Simulation summary

Within r²SCAN, ZnAlN [P1] is found to have a magnetic moment of 0.00 μB per atom.
Within r²SCAN, La2ZrO5 [R3m] is found to have a magnetic moment of 0.00 μB per atom.
MnPt [P4/mmm] was studied in r²SCAN, where its magnetic moment equals 0.00 μB per atom.
MgGeO3 [C2/m] was studied in r²SCAN, where its magnetic moment equals 0.00 μB per atom.
AcCoNi4 [Cmmm] was studied in r²SCAN, where its magnetic moment equals 0.54 μB per atom.
Sc8Ti10N21 [C2/m] was studied in r²SCAN, where its magnetic moment equals 0.00 μB per atom.
Within r²SCAN+U+rVV10, Co2ClF3 [C2/m] is found to have a magnetic moment of 0.00 μB per atom.
Nd2Tb4O8(O2) [C2/c] was studied in r²SCAN (remark: 4f moments left out), where its magnetic moment equals 0.00 μB per atom.
Fe3IrCd [P4/nmm] was studied in r²SCAN, where its magnetic moment equals 1.79 μB per atom.
HfNbMn3Zn [P6_3mc] was studied in r²SCAN, where its magnetic moment equals 0.00 μB per atom.
Sr2MgIn2N4 [Cm] was studied in r²SCAN, where its magnetic moment equals 0.00 μB per atom.
TaPt3 [Pm-3m] was studied in r²SCAN, where its magnetic moment equals 0.00 μB per atom.
Within r²SCAN+rVV10, Ta2Bi2O [P-1] is found to have a magnetic moment of 0.00 μB per atom.
Within r²SCAN, La2YSe [P4/nmm] is found to have a magnetic moment of 0.11 μB per atom.
Within r²SCAN, Fe2SBr2 [C2] is found to have a magnetic moment of 0.00 μB per atom.
FeZrF7 [Immm] was studied in r²SCAN+U+rVV10, where its magnetic moment equals 0.00 μB per atom.